Simulation summary

Ba₃Sc₂Ir₂O₁₂ (Pn3̄m) / r2SCAN / bulk modulus 156 GPa
DyZrB₄ (P6/mmm) / r2SCAN / bulk modulus 205 GPa
PdPb (Pnma) / r2SCAN / bulk modulus 87 GPa
FeMoO3 (R-3) / r2SCAN+U / bulk modulus 209 GPa